DFT (PBEsol) predicts that the neutral V_Ir defect (next to 1 Co, 8 Ir and 3 Ni) in monoclinic Ir6CoNi in No. 12 (cell size N_atoms = 32) has a near-Fermi-level density of states (DOS, window half-width ≈ 0.4 eV) of 1.196 states/eV per atom, a degree of spin polarisation around EF of -1.00 %, a net magnetic moment of the simulation cell (spin only) of 4.497 μ_B and a largest single-site spin moment (m_max) of 0.965 μ_B. DFT (PBEsol) gives tetragonal NiGe(001) in No. 129 (thickness t = 4.8 Å) (remark: doubtful) a near-Fermi-level density of states (DOS, window half-width ≈ 0.2 eV) of 0.299 states/eV per atom.